DFT (r2SCAN) run on Cu7Ag (Pmmm), interstitial He finished: binding energy (BE) of one additional He atom = -3.25 eV, relaxation volume of one He interstitial = 12.6 Å^3, He-induced change in net cell magnetic moment (one atom added) = 0.00 Bohr magnetons
DFT (r2SCAN) run on MnP-type IrSi (Pnma), helium interstitial defect finished: binding energy (BE) of one additional He atom = -3.37 eV, relaxation volume of one He interstitial = 5.7 Å^3, He-induced change in net cell magnetic moment (one atom added) = 0.00 Bohr magnetons
DFT (r2SCAN) run on RhPSe (P2_13), helium interstitial defect (remark: in a cell of 12 atoms) finished: binding energy (BE) of one additional He atom = -2.31 eV, relaxation volume of one He interstitial = 5.8 Å^3
DFT (r2SCAN) run on Al3O3N (R-3m), interstitial He (remark: in a cell of 14 atoms) finished: binding energy (BE) of one additional He atom = -1.71 eV, relaxation volume of one He interstitial = 3.0 Å^3
DFT (r2SCAN) run on LaTh4N5 (I4/m), helium interstitial defect finished: binding energy (BE) of one additional He atom = -2.15 eV, relaxation volume of one He interstitial = 4.6 Å^3, He-induced change in net cell magnetic moment (one atom added) = 0.00 Bohr magnetons
DFT (r2SCAN) run on ordered RhSn0.5Ge0.5 (P2_1/c), helium interstitial defect finished: binding energy (BE) of one additional He atom = -2.44 eV, relaxation volume of one He interstitial = 6.7 Å^3, He-induced change in net cell magnetic moment (one atom added) = 0.00 Bohr magnetons
DFT (r2SCAN) run on α-MgPd3, helium interstitial defect finished: binding energy (BE) of one additional He atom = -3.04 eV, relaxation volume of one He interstitial = 8.7 Å^3, He-induced change in net cell magnetic moment (one atom added) = 0.00 Bohr magnetons
DFT (r2SCAN) run on V5C2 (C2/c), helium interstitial defect (remark: in a cell of 14 atoms) finished: binding energy (BE) of one additional He atom = -3.47 eV, relaxation volume of one He interstitial = 14.9 Å^3
DFT (r2SCAN) run on Th2C2Se (C2/c), interstitial He finished: binding energy (BE) of one additional He atom = -1.42 eV, relaxation volume of one He interstitial = 5.7 Å^3, He-induced change in net cell magnetic moment (one atom added) = 0.00 Bohr magnetons
DFT (r2SCAN) run on Ca4Ni3(CN)2C (C2/m), helium interstitial defect finished: binding energy (BE) of one additional He atom = -1.16 eV, relaxation volume of one He interstitial = 3.2 Å^3, He-induced change in net cell magnetic moment (one atom added) = 0.00 Bohr magnetons
DFT (r2SCAN) run on TaMo4 (I4/mmm), helium interstitial defect (remark: in a cell of 20 atoms) finished: binding energy (BE) of one additional He atom = -4.99 eV, relaxation volume of one He interstitial = 6.3 Å^3
DFT (r2SCAN) run on Sc2C (P-3m1), helium interstitial defect finished: binding energy (BE) of one additional He atom = -1.03 eV, relaxation volume of one He interstitial = 2.7 Å^3, He-induced change in net cell magnetic moment (one atom added) = 0.88 Bohr magnetons
DFT (r2SCAN) run on HfTa2N (P4/nmm), helium interstitial defect (remark: in a cell of 16 atoms) finished: binding energy (BE) of one additional He atom = -3.49 eV, relaxation volume of one He interstitial = 4.1 Å^3
DFT (r2SCAN) run on Y3Au2Ga3 (Cmcm), helium interstitial defect (remark: in a cell of 32 atoms) finished: binding energy (BE) of one additional He atom = -1.22 eV, relaxation volume of one He interstitial = 1.3 Å^3
DFT (r2SCAN) run on Nb10Ge7 (P-31m), helium interstitial defect finished: binding energy (BE) of one additional He atom = -2.96 eV, relaxation volume of one He interstitial = 5.4 Å^3, He-induced change in net cell magnetic moment (one atom added) = 0.00 Bohr magnetons
DFT (r2SCAN) run on MgRh3 (Imm2), helium interstitial defect (remark: in a cell of 20 atoms) finished: binding energy (BE) of one additional He atom = -3.33 eV, relaxation volume of one He interstitial = 5.6 Å^3
DFT (r2SCAN) run on orthorhombic MnGeN2, helium interstitial defect finished: binding energy (BE) of one additional He atom = -1.73 eV, relaxation volume of one He interstitial = 4.0 Å^3, He-induced change in net cell magnetic moment (one atom added) = 0.00 Bohr magnetons
DFT (r2SCAN) run on Pd13B2 (P-1), helium interstitial defect finished: binding energy (BE) of one additional He atom = -3.05 eV, relaxation volume of one He interstitial = 9.2 Å^3, He-induced change in net cell magnetic moment (one atom added) = 0.00 Bohr magnetons
DFT (r2SCAN) run on ordered Zr0.5Ti2.5N2 (C2/m), helium interstitial defect finished: binding energy (BE) of one additional He atom = -2.72 eV, relaxation volume of one He interstitial = 4.0 Å^3, He-induced change in net cell magnetic moment (one atom added) = 0.00 Bohr magnetons
DFT (r2SCAN) run on ZrCuSiAs-type LaMnAsO (P4/nmm), helium interstitial defect finished: binding energy (BE) of one additional He atom = -1.42 eV, relaxation volume of one He interstitial = 10.0 Å^3, He-induced change in net cell magnetic moment (one atom added) = 0.00 Bohr magnetons
DFT (r2SCAN) run on Y4HfN5 (I4/m), helium interstitial defect (remark: in a cell of 20 atoms) finished: binding energy (BE) of one additional He atom = -2.47 eV, relaxation volume of one He interstitial = 4.8 Å^3
DFT (r2SCAN) run on TaGe (P2_13), helium interstitial defect finished: binding energy (BE) of one additional He atom = -3.58 eV, relaxation volume of one He interstitial = 6.7 Å^3, He-induced change in net cell magnetic moment (one atom added) = 0.00 Bohr magnetons
DFT (r2SCAN) run on Hf2GaC (P6_3/mmc), helium interstitial defect finished: binding energy (BE) of one additional He atom = -1.78 eV, relaxation volume of one He interstitial = 5.1 Å^3, He-induced change in net cell magnetic moment (one atom added) = 0.00 Bohr magnetons
DFT (r2SCAN) run on Hf3Zr6O (Cmc21), interstitial He finished: binding energy (BE) of one additional He atom = -2.49 eV, relaxation volume of one He interstitial = 7.4 Å^3, He-induced change in net cell magnetic moment (one atom added) = 0.00 Bohr magnetons